Computed values

r²SCAN+SOC run on monoclinic gallium(III) sulfide, mobile electrons finished: Seebeck coefficient at 300 K and a carrier concentration of 1e+18 cm⁻³ = -336 uV/K, Seebeck coefficient at 300 K and a carrier concentration of 1e+19 cm⁻³ = -155 uV/K, Seebeck coefficient at 300 K and a carrier concentration of 1e+20 cm⁻³ = -44 uV/K
r²SCAN+SOC run on TaNdNaKO5 [P4/nmm, No. 129], holes in the valence band finished: Seebeck coefficient at 300 K and a carrier concentration of 1e+18 cm⁻³ = 604 uV/K, Seebeck coefficient at 300 K and a carrier concentration of 1e+19 cm⁻³ = 406 uV/K, Seebeck coefficient at 300 K and a carrier concentration of 1e+20 cm⁻³ = 209 uV/K, Seebeck coefficient at 300 K and a carrier concentration of 1e+21 cm⁻³ = 53 uV/K
HSE06+SOC run on β-zirconium oxide phosphate, mobile electrons finished: Seebeck coefficient at 300 K and a carrier concentration of 1e+18 cm⁻³ = -698 uV/K, Seebeck coefficient at 300 K and a carrier concentration of 1e+19 cm⁻³ = -499 uV/K, Seebeck coefficient at 300 K and a carrier concentration of 1e+20 cm⁻³ = -301 uV/K, Seebeck coefficient at 300 K and a carrier concentration of 1e+21 cm⁻³ = -108 uV/K
HSE06+SOC run on CaSr2Ba3Te6 [C2/m, No. 12], holes in the valence band finished: Seebeck coefficient at 300 K and a carrier concentration of 1e+18 cm⁻³ = 455 uV/K, Seebeck coefficient at 300 K and a carrier concentration of 1e+19 cm⁻³ = 264 uV/K, Seebeck coefficient at 300 K and a carrier concentration of 1e+20 cm⁻³ = 105 uV/K, Seebeck coefficient at 300 K and a carrier concentration of 1e+21 cm⁻³ = 25 uV/K
r²SCAN+SOC run on SnWO4 [P21/c], holes finished: Seebeck coefficient at 300 K and a carrier concentration of 1e+18 cm⁻³ = 656 uV/K, Seebeck coefficient at 300 K and a carrier concentration of 1e+19 cm⁻³ = 458 uV/K, Seebeck coefficient at 300 K and a carrier concentration of 1e+20 cm⁻³ = 261 uV/K, Seebeck coefficient at 300 K and a carrier concentration of 1e+21 cm⁻³ = 80 uV/K
r²SCAN+SOC run on HoPdBi [F-43m], holes (remark: The undoped crystal's own electrons and holes change the coefficient by 10 μV/K or more up to 10¹⁹ per cm³ at 300 K, up to 10²⁰ at 600 K and up to 10²⁰ at 900 K, and the second set's often at heavier doping and lower temperature too. Those values, of which some even have their sign reversed, hang on the gap, and on giving electrons and holes the same relaxation time. In the DFT code and without spin-orbit coupling, HSE06 gives these bands a gap of 0.15 eV) finished: Seebeck coefficient at 300 K and a carrier concentration of 1e+18 cm⁻³ = -18 uV/K, Seebeck coefficient at 300 K and a carrier concentration of 1e+19 cm⁻³ = 103 uV/K, Seebeck coefficient at 300 K and a carrier concentration of 1e+20 cm⁻³ = 64 uV/K
r²SCAN+SOC run on palladium(II) selenide [P42/m, No. 84], mobile electrons (remark: The undoped crystal's own electrons and holes change the coefficient by 10 μV/K or more up to 10²⁰ per cm³ at 300 K, up to 10²⁰ at 600 K and up to 10²⁰ at 900 K, and the second set's often at heavier doping and lower temperature too. Those values, of which some even have their sign reversed, hang on the overlap, and on giving electrons and holes the same relaxation time. r2SCAN can close a real gap. HSE06 gives these bands a gap of 0.29 eV) finished: Seebeck coefficient at 300 K and a carrier concentration of 1e+18 cm⁻³ = 9 uV/K, Seebeck coefficient at 300 K and a carrier concentration of 1e+19 cm⁻³ = 4 uV/K, Seebeck coefficient at 300 K and a carrier concentration of 1e+20 cm⁻³ = -39 uV/K, Seebeck coefficient at 300 K and a carrier concentration of 1e+21 cm⁻³ = -34 uV/K
r²SCAN+SOC run on MgBaS2 [Pmmn, No. 59], holes in the valence band finished: Seebeck coefficient at 300 K and a carrier concentration of 1e+18 cm⁻³ = 485 uV/K, Seebeck coefficient at 300 K and a carrier concentration of 1e+19 cm⁻³ = 295 uV/K, Seebeck coefficient at 300 K and a carrier concentration of 1e+20 cm⁻³ = 161 uV/K, Seebeck coefficient at 300 K and a carrier concentration of 1e+21 cm⁻³ = 104 uV/K
HSE06+SOC run on Zn2SiSe4 [I-42m, No. 121], mobile electrons finished: Seebeck coefficient at 300 K and a carrier concentration of 1e+18 cm⁻³ = -305 uV/K, Seebeck coefficient at 300 K and a carrier concentration of 1e+19 cm⁻³ = -129 uV/K, Seebeck coefficient at 300 K and a carrier concentration of 1e+20 cm⁻³ = -35 uV/K
HSE06+SOC run on Bi2Sn2Se5 [P-3m1], holes finished: Seebeck coefficient at 300 K and a carrier concentration of 1e+18 cm⁻³ = 332 uV/K, Seebeck coefficient at 300 K and a carrier concentration of 1e+19 cm⁻³ = 328 uV/K, Seebeck coefficient at 300 K and a carrier concentration of 1e+20 cm⁻³ = 172 uV/K, Seebeck coefficient at 300 K and a carrier concentration of 1e+21 cm⁻³ = 57 uV/K
r²SCAN+SOC run on Sc4O4Se3 [Amm2, No. 38], mobile electrons (remark: The undoped crystal's own electrons and holes change the coefficient by 10 μV/K or more up to 10¹⁸ per cm³ at 900 K, and the second set's often at heavier doping and lower temperature too. Those values hang on the gap, and on giving electrons and holes the same relaxation time. r2SCAN usually makes a gap too narrow. HSE06 gives these bands a gap of 1.39 eV) finished: Seebeck coefficient at 300 K and a carrier concentration of 1e+18 cm⁻³ = -527 uV/K, Seebeck coefficient at 300 K and a carrier concentration of 1e+19 cm⁻³ = -330 uV/K, Seebeck coefficient at 300 K and a carrier concentration of 1e+20 cm⁻³ = -141 uV/K, Seebeck coefficient at 300 K and a carrier concentration of 1e+21 cm⁻³ = -17 uV/K
HSE06+SOC run on double perovskite calcium orthotellurate, mobile electrons finished: Seebeck coefficient at 300 K and a carrier concentration of 1e+18 cm⁻³ = -415 uV/K, Seebeck coefficient at 300 K and a carrier concentration of 1e+19 cm⁻³ = -223 uV/K, Seebeck coefficient at 300 K and a carrier concentration of 1e+20 cm⁻³ = -73 uV/K, Seebeck coefficient at 300 K and a carrier concentration of 1e+21 cm⁻³ = -36 uV/K
r²SCAN+SOC run on Ba2PrSbO6 [R-3], holes finished: Seebeck coefficient at 300 K and a carrier concentration of 1e+18 cm⁻³ = 784 uV/K, Seebeck coefficient at 300 K and a carrier concentration of 1e+19 cm⁻³ = 586 uV/K, Seebeck coefficient at 300 K and a carrier concentration of 1e+20 cm⁻³ = 388 uV/K, Seebeck coefficient at 300 K and a carrier concentration of 1e+21 cm⁻³ = 192 uV/K
HSE06+SOC run on Rb4OBr2 [I4/mmm, No. 139], holes in the valence band finished: Seebeck coefficient at 300 K and a carrier concentration of 1e+18 cm⁻³ = 694 uV/K, Seebeck coefficient at 300 K and a carrier concentration of 1e+19 cm⁻³ = 496 uV/K, Seebeck coefficient at 300 K and a carrier concentration of 1e+20 cm⁻³ = 298 uV/K, Seebeck coefficient at 300 K and a carrier concentration of 1e+21 cm⁻³ = 113 uV/K
r²SCAN+SOC run on Ti3GaC2 [P63/mmc], holes (remark: The undoped crystal's own electrons and holes change the coefficient by 10 μV/K or more up to 10²¹ per cm³ at 300 K, up to 10²¹ at 600 K and up to 10²¹ at 900 K, and the second set's often at heavier doping and lower temperature too. Those values hang on the overlap, and on giving electrons and holes the same relaxation time. r2SCAN can close a real gap. HSE06 gives these bands no gap) finished: Seebeck coefficient at 300 K and a carrier concentration of 1e+18 cm⁻³ = 13 uV/K, Seebeck coefficient at 300 K and a carrier concentration of 1e+19 cm⁻³ = 13 uV/K, Seebeck coefficient at 300 K and a carrier concentration of 1e+20 cm⁻³ = 12 uV/K, Seebeck coefficient at 300 K and a carrier concentration of 1e+21 cm⁻³ = 11 uV/K
HSE06+SOC run on Sr6YRhB6O18 [R-3, No. 148], mobile electrons (remark: The electrons are so heavy that they may hop rather than move in bands, which the calculation assumes) finished: Seebeck coefficient at 300 K and a carrier concentration of 1e+18 cm⁻³ = -733 uV/K, Seebeck coefficient at 300 K and a carrier concentration of 1e+19 cm⁻³ = -535 uV/K, Seebeck coefficient at 300 K and a carrier concentration of 1e+20 cm⁻³ = -339 uV/K, Seebeck coefficient at 300 K and a carrier concentration of 1e+21 cm⁻³ = -152 uV/K
r²SCAN+SOC run on SnBeAsP [Cc, No. 9], mobile electrons (remark: The undoped crystal's own electrons and holes change the coefficient by 10 μV/K or more up to 10¹⁸ per cm³ at 900 K, and the second set's often at heavier doping and lower temperature too. Those values hang on the gap, and on giving electrons and holes the same relaxation time. r2SCAN usually makes a gap too narrow. HSE06 gives these bands a gap of 1.34 eV) finished: Seebeck coefficient at 300 K and a carrier concentration of 1e+18 cm⁻³ = -452 uV/K, Seebeck coefficient at 300 K and a carrier concentration of 1e+19 cm⁻³ = -258 uV/K, Seebeck coefficient at 300 K and a carrier concentration of 1e+20 cm⁻³ = -96 uV/K, Seebeck coefficient at 300 K and a carrier concentration of 1e+21 cm⁻³ = -40 uV/K
HSE06+SOC run on Ga4HgAs4Se [R3m, No. 160], holes in the valence band finished: Seebeck coefficient at 300 K and a carrier concentration of 1e+18 cm⁻³ = 364 uV/K, Seebeck coefficient at 300 K and a carrier concentration of 1e+19 cm⁻³ = 194 uV/K, Seebeck coefficient at 300 K and a carrier concentration of 1e+20 cm⁻³ = 86 uV/K, Seebeck coefficient at 300 K and a carrier concentration of 1e+21 cm⁻³ = 36 uV/K
r²SCAN+SOC run on Ir3TbB2 [P6/mmm, No. 191], mobile electrons (remark: The undoped crystal's own electrons and holes change the coefficient by 10 μV/K or more up to 10²¹ per cm³ at 300 K, up to 10²¹ at 600 K and up to 10²¹ at 900 K, and the second set's often at heavier doping and lower temperature too. Those values hang on the overlap, and on giving electrons and holes the same relaxation time. r2SCAN can close a real gap. In the DFT code and without spin-orbit coupling, HSE06 gives these bands no gap) finished: Seebeck coefficient at 300 K and a carrier concentration of 1e+18 cm⁻³ = -11 uV/K, Seebeck coefficient at 300 K and a carrier concentration of 1e+19 cm⁻³ = -11 uV/K, Seebeck coefficient at 300 K and a carrier concentration of 1e+20 cm⁻³ = -11 uV/K, Seebeck coefficient at 300 K and a carrier concentration of 1e+21 cm⁻³ = -13 uV/K
HSE06+SOC run on Sn2Ba3 [P43212, No. 96], mobile electrons finished: Seebeck coefficient at 300 K and a carrier concentration of 1e+18 cm⁻³ = -575 uV/K, Seebeck coefficient at 300 K and a carrier concentration of 1e+19 cm⁻³ = -378 uV/K, Seebeck coefficient at 300 K and a carrier concentration of 1e+20 cm⁻³ = -185 uV/K, Seebeck coefficient at 300 K and a carrier concentration of 1e+21 cm⁻³ = -44 uV/K
r²SCAN+SOC run on Cu2BaSe2 [I4/mmm, No. 139], mobile electrons (remark: The undoped crystal's own electrons and holes change the coefficient by 10 μV/K or more up to 10¹⁸ per cm³ at 600 K and up to 10¹⁹ at 900 K, and the second set's often at heavier doping and lower temperature too. Those values hang on the gap, and on giving electrons and holes the same relaxation time. r2SCAN usually makes a gap too narrow. HSE06 gives these bands a gap of 1.16 eV) finished: Seebeck coefficient at 300 K and a carrier concentration of 1e+18 cm⁻³ = -419 uV/K, Seebeck coefficient at 300 K and a carrier concentration of 1e+19 cm⁻³ = -232 uV/K, Seebeck coefficient at 300 K and a carrier concentration of 1e+20 cm⁻³ = -90 uV/K, Seebeck coefficient at 300 K and a carrier concentration of 1e+21 cm⁻³ = -21 uV/K
r²SCAN+SOC run on Ta3InO9 [P21/m, No. 11], mobile electrons finished: Seebeck coefficient at 300 K and a carrier concentration of 1e+18 cm⁻³ = -506 uV/K, Seebeck coefficient at 300 K and a carrier concentration of 1e+19 cm⁻³ = -310 uV/K, Seebeck coefficient at 300 K and a carrier concentration of 1e+20 cm⁻³ = -136 uV/K, Seebeck coefficient at 300 K and a carrier concentration of 1e+21 cm⁻³ = -52 uV/K
HSE06+SOC run on Sr5SeS4 [C2/m], electrons finished: Seebeck coefficient at 300 K and a carrier concentration of 1e+18 cm⁻³ = -493 uV/K, Seebeck coefficient at 300 K and a carrier concentration of 1e+19 cm⁻³ = -297 uV/K, Seebeck coefficient at 300 K and a carrier concentration of 1e+20 cm⁻³ = -122 uV/K, Seebeck coefficient at 300 K and a carrier concentration of 1e+21 cm⁻³ = -31 uV/K
r²SCAN+SOC run on CuBiS [P1, No. 1], mobile electrons (remark: The undoped crystal's own electrons and holes change the coefficient by 10 μV/K or more up to 10²⁰ per cm³ at 300 K, up to 10²¹ at 600 K and up to 10²¹ at 900 K, and the second set's often at heavier doping and lower temperature too. Those values, of which some even have their sign reversed, hang on the overlap, and on giving electrons and holes the same relaxation time. r2SCAN can close a real gap. HSE06 gives these bands no gap) finished: Seebeck coefficient at 300 K and a carrier concentration of 1e+18 cm⁻³ = 4 uV/K, Seebeck coefficient at 300 K and a carrier concentration of 1e+19 cm⁻³ = 4 uV/K, Seebeck coefficient at 300 K and a carrier concentration of 1e+20 cm⁻³ = 1 uV/K, Seebeck coefficient at 300 K and a carrier concentration of 1e+21 cm⁻³ = -21 uV/K
HSE06+SOC run on rubidium tetraiodozincate [P21/m, No. 11], holes in the valence band finished: Seebeck coefficient at 300 K and a carrier concentration of 1e+18 cm⁻³ = 525 uV/K, Seebeck coefficient at 300 K and a carrier concentration of 1e+19 cm⁻³ = 329 uV/K, Seebeck coefficient at 300 K and a carrier concentration of 1e+20 cm⁻³ = 155 uV/K, Seebeck coefficient at 300 K and a carrier concentration of 1e+21 cm⁻³ = 58 uV/K
HSE06+SOC run on zinc metavanadate [P-1, No. 2], holes in the valence band finished: Seebeck coefficient at 300 K and a carrier concentration of 1e+18 cm⁻³ = 660 uV/K, Seebeck coefficient at 300 K and a carrier concentration of 1e+19 cm⁻³ = 463 uV/K, Seebeck coefficient at 300 K and a carrier concentration of 1e+20 cm⁻³ = 272 uV/K, Seebeck coefficient at 300 K and a carrier concentration of 1e+21 cm⁻³ = 118 uV/K
r²SCAN+SOC run on BeCN2 [I-4m2], holes finished: Seebeck coefficient at 300 K and a carrier concentration of 1e+18 cm⁻³ = 613 uV/K, Seebeck coefficient at 300 K and a carrier concentration of 1e+19 cm⁻³ = 415 uV/K, Seebeck coefficient at 300 K and a carrier concentration of 1e+20 cm⁻³ = 222 uV/K, Seebeck coefficient at 300 K and a carrier concentration of 1e+21 cm⁻³ = 69 uV/K
HSE06+SOC run on C6H3KN2O4 [Cc, No. 9], mobile electrons finished: Seebeck coefficient at 300 K and a carrier concentration of 1e+18 cm⁻³ = -621 uV/K, Seebeck coefficient at 300 K and a carrier concentration of 1e+19 cm⁻³ = -424 uV/K, Seebeck coefficient at 300 K and a carrier concentration of 1e+20 cm⁻³ = -232 uV/K, Seebeck coefficient at 300 K and a carrier concentration of 1e+21 cm⁻³ = -77 uV/K
r²SCAN+SOC run on Sc6TeO12 [R-3, No. 148], mobile electrons finished: Seebeck coefficient at 300 K and a carrier concentration of 1e+18 cm⁻³ = -628 uV/K, Seebeck coefficient at 300 K and a carrier concentration of 1e+19 cm⁻³ = -430 uV/K, Seebeck coefficient at 300 K and a carrier concentration of 1e+20 cm⁻³ = -239 uV/K, Seebeck coefficient at 300 K and a carrier concentration of 1e+21 cm⁻³ = -91 uV/K
HSE06+SOC run on VAg3S4 [Pmn21, No. 31], holes in the valence band finished: Seebeck coefficient at 300 K and a carrier concentration of 1e+18 cm⁻³ = 480 uV/K, Seebeck coefficient at 300 K and a carrier concentration of 1e+19 cm⁻³ = 288 uV/K, Seebeck coefficient at 300 K and a carrier concentration of 1e+20 cm⁻³ = 134 uV/K, Seebeck coefficient at 300 K and a carrier concentration of 1e+21 cm⁻³ = 28 uV/K
r²SCAN+SOC run on calcium indate [Fd-3m, No. 227], mobile electrons finished: Seebeck coefficient at 300 K and a carrier concentration of 1e+18 cm⁻³ = -347 uV/K, Seebeck coefficient at 300 K and a carrier concentration of 1e+19 cm⁻³ = -163 uV/K, Seebeck coefficient at 300 K and a carrier concentration of 1e+20 cm⁻³ = -45 uV/K
r²SCAN+SOC run on Ba2Sr(AsO4)2 [R-3m], holes finished: Seebeck coefficient at 300 K and a carrier concentration of 1e+18 cm⁻³ = 709 uV/K, Seebeck coefficient at 300 K and a carrier concentration of 1e+19 cm⁻³ = 511 uV/K, Seebeck coefficient at 300 K and a carrier concentration of 1e+20 cm⁻³ = 316 uV/K, Seebeck coefficient at 300 K and a carrier concentration of 1e+21 cm⁻³ = 140 uV/K